Calculated properties

## clean W(110), reaction AcOH → OAc* + H* (by O-H scission; AcOH = acetic acid), 1.13 nm² surface unit cell
rev-vdW-DF2//r2SCAN+rVV10 results
remark: r2SCAN+rVV10 missed its lab check on barriers
TS energy relative to separated reactants: -0.96 eV

## fourth intermediate in the aqueous cleavage of the Si-Sn bond of Si(OH)3-SnH3 (a cluster model of SiGeSn) by water, 3 further explicit waters, in pure water, associative path; at this point: with the bond broken and a new group on the center
B3LYP-D4/C-PCM results
d(Si–Sn) for the bond to the leaving group: 4.642 angstrom

## (101)-oriented alpha-cristobalite SiO2 with 4.9 Q3 Si-OH surface sites per nm², band of the O-H stretch of weakly hydrogen-bonded OH bonded to Si (2 modes per cell) at the reacting site before the step O-H* + SiMe2(NMe2)2 → O-SiMe(NMe2)2* + CH4, 1.6 nm² supercell
r2SCAN+rVV10 results
remark: not checked against measurements
IR intensity per cell with the field normal to the surface: 35 km/mol

## amorphous oxide of Ga and Zn in the atomic ratio 5:1, Ga atom (with a share of the trapped electrons; neighbours O at 1.90, 1.91 and 2.09 Å; nearest metal Ga at 2.54 Å; 1.79 Å from the defect) at an O vacancy holding one H (charge -1; as H on metal; the missing O was bonded to 2 Ga and 1 Zn; nearest metals Ga at 1.2 Å, Ga at 1.8 Å, Zn at 2.5 Å, Ga at 3.3 Å and Ga at 3.3 Å)
r2SCAN meta-GGA results
remark: such values missed their lab check; a learned potential made the glass; metals trap two of the electrons, and in HSE06 such forms are almost never as stable as charge +1
⁷¹Ga C_Q: -31.5 MHz
asymmetry η_Q of the quadrupole coupling tensor: 0.74

## InGaZnO4 (P2/m), Al on Ga's site next to N on O's site, Ga and Zn ordered in rows, charge +2, spin 1/2, on the O site with 2 Ga and 2 Zn at a mean 1.99 Å, about Cs symmetry, nucleus: N with 1 O at 1.37 Å, 1 Al at 1.85 Å and 2 Zn at 2.11 to 2.12 Å, part of the defect and with the most spin
PBEsol on HSE06 geometries results
a_iso(¹⁴N): 12.2 MHz
dipolar hyperfine coupling T of ¹⁴N (A∥ = A_iso + 2T): 24.1 MHz
¹⁴N nuclear quadrupole coupling constant: -5.88 MHz
N↑ − N↓ in the atom's Voronoi cell: 0.456 electrons

## a single Ru adatom at an A step (with a square microfacet), with Ta in every third site of its edge, of Ru(0001)
transition-state theory on r2SCAN+rVV10 with PBEsol's prefactor results
remark: this method missed its lab check on barriers; the slab's magnetism may be an artefact; the added element's arrangement is assumed
edge-diffusion jump rate per path along the base of the step at 25 °C: 2.5e-05 s⁻¹
edge-diffusion jump rate per path along the base of the step at 100 °C: 0.078 s⁻¹
edge-diffusion jump rate per path along the base of the step at 250 °C: 750 s⁻¹
edge-diffusion jump rate per path along the base of the step at 400 °C: 120000 s⁻¹

## the gas-phase ion-pair formation e⁻ + Ni(CO)3(PMe3) → Ni(CO)3⁻ + PMe3⁺ + e⁻
ωB97M-V//ωB97X-D3(BJ) results
remark: not checked against measurements; the double hybrid and the other functionals disagree
thermochemical onset at 0 K: 8.21 eV

## extra H atom at an interstitial site near the amorphous HfO2/amorphous SiO2 interface, host a-HfO2, depth from interface 2: 5.5 Å, bonded neighbors: 1 O at q = +2, 3 Hf at q = -1
HISS results
remark: one site in one model; the H stays a proton, with its electrons on the stack's own atoms; the same calculation in HSE06 missed its lab check
effective correlation energy U_eff at charge state 0: -2.67 eV

## near-interface Si dangling bond with three O back-bonds at SiO2/Si(110), 4.3 Å into the amorphous SiO2 from interface 2, total charge 0, reaction: Si• + HF → Si-F + H
LC-ωPBE + transition-state theory with a kT/h prefactor results
remark: one path at one site in one model; the released atom ends up bonded, not free; may include a change elsewhere in the stack; the reactants have a lower arrangement; not checked against measurements
lg(k_f/s⁻¹), ZPE-corrected, at 125 °C: 5.2
lg(k_f/s⁻¹), ZPE-corrected, at 400 °C: 8.6

## rhombohedral Sb2Te3 (R-3m), Mo on Sb's site, with the pure elements as reservoirs
rev-vdW-DF2 with HSE06 band edges results
remark: an unsure finite-size correction; not checked against measurements
midgap formation energy: 1.00 eV
stable charge state q at midgap E_F: 0.00 e

## α-AlF3 (11-20), reaction Al* + 3 F* + 3 Sn(acac)2(g) → Al vacancy + Al(acac)3(g) + 3 SnF(acac)(g) at a top Al atom (originally bonded to 5 F), surface unit cell of 1.39 nm²
r2SCAN+rVV10 results
remark: this method missed its lab check on which materials etch
overall reaction energy, normalised to the number of atoms removed: 2.38 eV

## am-In2O3, In atom (bonded to 4 O; to 6 O without the defect; 3.09 Å from the defect) at an O vacancy holding two H (charge 0; as two H on metals; the missing O was bonded to 4 In; nearest metals In at 1.8 Å, In at 2.4 Å, In at 2.5 Å, In at 3.1 Å and In at 3.7 Å)
LAK on r2SCAN geometries results
remark: such values missed their lab check, which had only other elements; a learned potential made the glass
¹¹⁵In quadrupole coupling C_Q (eQV_zz/h): 222 MHz

## Si segregated at the Σ5 (210)[001] symmetric tilt grain boundary in fcc Cu, 1 solute atom per 0.86 nm²
RPBE results
remark: the same calculation in r2SCAN missed its lab check
solute binding energy at the most stable site relative to a substitutional site in bulk Cu, negative if bound: -0.35 eV

## SiCl4 on As-dimer-terminated GaAs(100)-(2×2) with an H coverage of one per dimer, non-dissociative adsorption, θ = 0.78 nm⁻²
r2SCAN+rVV10 results
minimum non-bonding separation of adsorbate Cl from surface As: 3.66 angstrom
largest-magnitude change in Si-Cl bond length on adsorption (signed): 0.007 angstrom

## the gas-phase dissociation AlEtCl2 → AlEtCl + Cl
PBE0-D3(BJ)//ωB97X-D3(BJ) results
remark: not checked against measurements
bond dissociation energy (BDE) at 0 K: 4.96 eV

## clean Pt(111), bis(ethylbenzene)molybdenum adsorbed, 1.07 nm² surface unit cell
transition-state theory on r2SCAN+rVV10 results
remark: a structure isn't fully relaxed; crowded by its periodic images; its electronic state is in doubt; the adsorbed molecule has a nearly broken bond
Arrhenius activation energy for molecular desorption (250 °C): 3.79 eV
log10 of the pre-exponential for desorption of the adsorbed molecule without reaction, in s⁻¹, at 250 °C: 20.8
log10 of the first-order rate constant for molecular desorption in s⁻¹ at 150 °C: -24.4
log10 of the first-order rate constant for molecular desorption in s⁻¹ at 250 °C: -15.7
log10 of the first-order rate constant for molecular desorption in s⁻¹ at 350 °C: -9.9
log10 of the first-order rate constant for molecular desorption in s⁻¹ at 450 °C: -5.7